## Sc12V8C19 [P2/m]
r²SCAN results
bulk elastic modulus: 189 GPa